Simulation summary

r2SCAN+rVV10 gives a shorted capacitor of monoclinic (P21/c) ZrO2 (001) between Rh(110) electrodes (8 cation planes thick, clamped to the polar phase's lattice, twofold axis a along the polar phase's long axis, fcc Rh strained to fit the film, abrupt single-domain model, at the wider of its two interfaces) (remark: not checked against measurements) an interplanar distance from the film's interfacial cation layer to the nearest electrode plane of 2.60 Å, a corrugation of the electrode plane nearest the film of 0.19 Å, a net Bader charge on the half of the electrode adjacent to the interface of 0.07 e/nm², a mean Bader charge on the outermost oxygen atoms of the film of -1.20 e and a largest outward offset of the film's O from its terminal cation layer of 1.18 Å.
r2SCAN+rVV10 predicts that the Ir(111)/Pca2_1-Hf0.5Zr0.5O2(111)/Ir(111) junction in short circuit (10 cation planes thick, ordered alloy, fcc Ir strained to fit the film, abrupt single-domain model, polarization counted from cubic fluorite, at the interface that the polarization points away from) (remark: not checked against measurements) has an interplanar distance from the film's interfacial cation layer to the nearest electrode plane of 2.95 Å, a corrugation of the electrode plane nearest the film of 0.16 Å, a net Bader charge on the half of the electrode adjacent to the interface of 0.71 e/nm², a mean Bader charge on the outermost oxygen atoms of the film of -1.22 e and a largest outward offset of the film's O from its terminal cation layer of 1.01 Å.